Calculated properties

We ran HSE06 on BePbZnCdS4 in I-4 and found that its highest zone-centre vibration of the computed cell is 496.0 cm⁻¹. When rock-salt MgSe in No. 225 (uniaxial [111] strain of -4.5%) is calculated with r2SCAN, the lattice constant a is 5.430 Å, the density is 4.293 g/cm³, the mean distance to the nearest neighbour is 2.715 Å, the shortest distance from Se to its first shell of neighbours is 2.715 Å, the longest distance from Se to its first shell of neighbours is 2.715 Å and the mean transverse strain is 1.054 %. Experimentally, unstrained MgSe (rock salt, Fm-3m) has a = 5.462 Å and a density of 4.21 g/cm³.